## the aqueous conversion of [WF2(OH)3(H2O)]⁻ (octahedral, triplet) to [WOF2(OH)]⁻ (square planar, singlet), balanced by liquid water
ωB97M-V/SMD//B3LYP-D4 with no outer waters results
remark: not checked against measurements
standard Gibbs energy change at 25 °C: 27.2 kJ/mol

## aqueous conversion of [Pt(C2H4NO2)(OH)(H2O)] (square planar, singlet, ligand bound by 1 amine N and 1 carboxyl O) to [Pt(C2H4NO2)(OH)(H2O)2] (square planar, singlet, ligand bound by 1 amine N), balanced by liquid water; ligand, in any protonation state: glycinate
PBE0-D3(BJ)/SMD//B3LYP-D4 with no outer waters results
remark: not checked against measurements
standard Gibbs energy change at 25 °C: 35.3 kJ/mol

## the aqueous conversion of [Co(C6H6NO6)(H2O)2]⁻ (octahedral, quartet, ligand bound by 1 amine N and 3 carboxyl O) to [Co(C6H6NO6)(H2O)3]⁻ (capped octahedral, quartet, ligand bound by 1 amine N and 3 carboxyl O), balanced by liquid water; ligand, in any protonation state: nitrilotriacetate
ωB97M-V/SMD//B3LYP-D4 with 12 explicit outer waters and a learned potential's vibrations results
remark: not checked against measurements; unsure by about 10 kJ/mol
standard Gibbs energy change at 25 °C: 15.0 kJ/mol

## aqueous conversion of [Ba(C2O4)(OH)(H2O)6]⁻ (distorted dodecahedral, singlet, ligand bound by 1 carboxyl O) to [Ba(C2O4)(OH)(H2O)5]⁻ (capped trigonal prismatic, singlet, ligand bound by 1 carboxyl O), balanced by liquid water; ligand, in any protonation state: oxalate
r2SCAN-D4/SMD//B3LYP-D4 with no outer waters results
remark: not checked against measurements
standard Gibbs energy change at 25 °C: -2.0 kJ/mol

## aqueous conversion of [Mo(C6H6O7)(OH)2(H2O)] (distorted octahedral, triplet, ligand bound by 1 alcohol OH and 2 carboxyl O, protonated at carboxyl O and coordinated alcohol O) to [MoO(C6H6O7)(H2O)3] (octahedral, singlet, ligand bound by 1 alcohol O and 1 carboxyl O, protonated at carboxyl O ×2), balanced by liquid water; ligand, in any protonation state: citrate
ωB97M-V/SMD//B3LYP-D4 with no outer waters results
remark: not checked against measurements
standard Gibbs energy change at 25 °C: 5.5 kJ/mol

## aqueous conversion of [Hg(C3H3O4)(H2O)4]⁺ (distorted trigonal bipyramidal, singlet, ligand bound by 1 carboxyl O, protonated at carboxyl O) to [Hg(C3H3O4)(H2O)3]⁺ (tetrahedral, singlet, ligand bound by 1 carboxyl O, protonated at carboxyl O), balanced by liquid water; ligand, in any protonation state: malonate
LC-ωPBE-D3(BJ)/SMD//B3LYP-D4 with no outer waters results
remark: not checked against measurements
standard Gibbs energy change at 25 °C: -2.7 kJ/mol

## the aqueous conversion of [Fe(C2H3O2)2(H2O)4] (octahedral, quintet, ligand bound by 2 carboxyl O) to [Fe(C2H3O2)2(H2O)3] (octahedral, quintet, ligand bound by 3 carboxyl O), balanced by liquid water; ligand, in any protonation state: acetate
LC-ωPBE-D3(BJ)/SMD//B3LYP-D4 with no outer waters results
remark: not checked against measurements
standard Gibbs energy change at 25 °C: -6.3 kJ/mol

## the aqueous conversion of [Zr(C6H5O7)(H2O)5]⁺ (square antiprismatic, singlet, ligand bound by 1 alcohol O and 2 carboxyl O, protonated at carboxyl O) to [Zr(C6H6O7)(OH)(H2O)4]⁺ (pentagonal bipyramidal, singlet, ligand bound by 1 alcohol O and 1 carboxyl O, protonated at carboxyl O ×2), balanced by liquid water; ligand, in any protonation state: citrate
r2SCAN-D4/SMD//B3LYP-D4 with no outer waters results
remark: not checked against measurements
standard Gibbs energy change at 25 °C: 13.2 kJ/mol